MnIn2SnO6 in R3, #146, neutral manganese self-interstitial, 40-atom supercell, referenced to the pure elements
functional: HSE
remark: doubtful: it includes the strain energy of another functional's geometry
ΔEf: 3.57 eV

Cd4HgS3Te2 in Cm, #8, (010) facet, slab thickness = 8.6 Å
functional: SCAN+rVV10
remark: doubtful: it includes the strain energy of another functional's geometry
surface formation energy: 0.38 J m⁻²

CuGaOS in P21/c, #14, (001) facet, slab thickness = 14.7 Å
functional: HSEsol
E_vac − E_VBM: 5.68 eV

InGeTe3 in P-31m, #162, ultrathin sheet, 2 monolayers
functional: PBEsol+D3(BJ)
electron affinity (EA): 4.57 eV

CsAlSe2 in C2/c, #15, (001) facet, slab thickness = 5.5 Å
functional: HSE
surface formation energy: 0.38 J m⁻²

NaCuBrI in P3m1, #156, (11-20) facet, slab thickness = 10.8 Å
functional: HISS
calculated minimum direct energy gap: 3.797 eV

GaSe in P-6m2, Ir substituting for Ga (site 1 of 2), 1 in 16
functional: rVV10
remark: doubtful
net spin magnetization integrated over the cell: 0.222 μ_B
largest single-site spin moment (m_max): 0.122 μ_B

Nb2CuSi2 in Immm, #71, (100) facet, slab thickness = 3.7 Å
functional: GGA-PBEsol
WF: 4.23 eV